Relaxed structures from a DFT study of the gas-phase reaction Ta(N(CH3)2)5 + SiH3OH → Ta(N(CH3)2)4(OSiH3) + HN(CH3)2; second reactant: a molecular model of a lone silanol, in its smallest model, surface modeled: silica

They can include metastable forms and fragments. Learned potentials proposed many of the starting structures.

A free molecule (8 C, 27 H, 4 N, 1 O, 1 Si and 1 Ta atoms, singlet), relaxed in ωB97X-D3(BJ):
42
pbc="F F F"
Ta 0.018 -0.207 0.161
C -1.266 1.552 -2.144
H -0.829 0.766 -2.773
H -2.359 1.568 -2.329
H -0.871 2.531 -2.482
N -0.971 1.312 -0.748
C -1.592 2.329 0.086
H -1.375 2.149 1.15
H -2.692 2.334 -0.038
H -1.227 3.342 -0.17
C -3.005 -0.683 0.475
H -3.631 -0.097 1.177
H -2.972 -0.15 -0.484
H -3.517 -1.651 0.312
N -1.667 -0.893 1.003
C -1.724 -1.647 2.248
H -2.335 -1.114 3.001
H -2.187 -2.64 2.088
H -0.72 -1.809 2.655
C 1.629 2.365 0.625
H 1.3 3.208 1.263
H 1.242 2.533 -0.388
H 2.735 2.394 0.583
N 1.168 1.091 1.149
C 1.669 0.86 2.495
H 1.257 -0.066 2.915
H 1.396 1.698 3.164
H 2.773 0.772 2.499
C -0.018 -2.004 -2.241
H 0.711 -2.811 -2.439
H -0.804 -2.418 -1.589
H -0.488 -1.721 -3.203
N 0.615 -0.866 -1.603
C 1.685 -0.264 -2.37
H 2.504 -0.984 -2.549
H 2.11 0.595 -1.828
H 1.33 0.099 -3.355
O 0.966 -1.693 1.124
Si 2.42 -2.295 0.735
H 3.023 -3.006 1.898
H 3.37 -1.219 0.321
H 2.33 -3.262 -0.397

The products' complex (10 C, 34 H, 5 N, 1 O, 1 Si and 1 Ta atoms, singlet), relaxed in ωB97X-D3(BJ):
52
pbc="F F F"
Ta 0.095 -0.154 -0.06
C -1.377 1.564 -2.117
H -2.454 1.815 -2.186
H -1.214 0.627 -2.664
H -0.822 2.368 -2.64
N -0.946 1.446 -0.733
C -1.239 2.665 -0.01
H -0.856 3.551 -0.553
H -2.328 2.816 0.126
H -0.76 2.66 0.977
C 1.928 2.345 -0.359
H 1.909 3.196 0.352
H 2.92 2.372 -0.853
H 1.171 2.521 -1.131
N 1.718 1.072 0.316
C 2.863 0.83 1.175
H 3.793 0.714 0.584
H 3.031 1.678 1.87
H 2.729 -0.078 1.774
C 1.947 -0.369 -2.496
H 2.604 -1.214 -2.774
H 2.517 0.31 -1.855
H 1.678 0.162 -3.43
N 0.753 -0.85 -1.812
C 0.092 -1.852 -2.636
H -0.797 -2.245 -2.133
H -0.213 -1.42 -3.61
H 0.775 -2.694 -2.851
C -1.575 -2.783 0.469
H -0.651 -3.035 1.001
H -1.709 -3.523 -0.348
H -2.425 -2.929 1.167
N -1.538 -1.423 -0.035
C -2.827 -1.111 -0.632
H -3.66 -1.355 0.058
H -3.008 -1.699 -1.556
H -2.901 -0.047 -0.884
C -2.153 0.563 2.418
H -2.345 1.622 2.203
H -2.464 0.361 3.458
H -2.749 -0.049 1.732
N -0.729 0.267 2.217
C 0.124 1.041 3.128
H 1.144 0.648 3.092
H 0.15 2.093 2.81
H -0.246 0.996 4.168
O 1.036 -1.477 1.122
H -0.582 -0.717 2.428
Si 2.126 -2.546 0.554
H 2.732 -3.284 1.7
H 3.235 -1.894 -0.193
H 1.497 -3.553 -0.346

The reactants' complex (10 C, 34 H, 5 N, 1 O, 1 Si and 1 Ta atoms, singlet), relaxed in ωB97X-D3(BJ):
52
pbc="F F F"
Ta -0.07 0.17 -0.05
C -0.362 -2.554 -1.672
H -1.086 -2.582 -2.511
H -0.889 -2.846 -0.757
H 0.403 -3.325 -1.892
N 0.235 -1.238 -1.531
C 1.043 -0.966 -2.711
H 0.437 -1.058 -3.634
H 1.882 -1.685 -2.809
H 1.457 0.05 -2.677
C -1.622 -1.699 2.002
H -0.772 -1.433 2.646
H -1.636 -2.804 1.895
H -2.543 -1.42 2.551
N -1.545 -1.025 0.728
C -2.767 -1.232 -0.026
H -2.684 -0.824 -1.042
H -3.019 -2.307 -0.124
H -3.631 -0.739 0.465
C -1.682 2.719 -0.575
H -2.787 2.734 -0.512
H -1.379 3.545 -1.247
H -1.276 2.925 0.422
N -1.202 1.442 -1.076
C -1.667 1.221 -2.435
H -2.772 1.273 -2.489
H -1.353 0.237 -2.801
H -1.268 1.992 -3.123
C 3.058 0.319 -0.536
H 3.685 0.509 0.361
H 3.633 0.684 -1.41
H 2.948 -0.766 -0.649
N 1.77 0.968 -0.454
C 1.913 2.406 -0.591
H 0.953 2.917 -0.44
H 2.628 2.824 0.146
H 2.287 2.679 -1.598
C -1.229 1.407 2.555
H -1.188 0.91 3.546
H -2.123 1.045 2.03
H -1.364 2.491 2.749
N -0.033 1.163 1.768
C 1.127 1.663 2.477
H 1.211 1.217 3.492
H 2.049 1.439 1.924
H 1.081 2.761 2.629
O 1.332 -1.308 1.24
H 1.394 -0.948 2.13
Si 1.751 -2.898 0.951
H 2.688 -3.295 2.035
H 0.563 -3.776 0.991
H 2.423 -2.981 -0.36
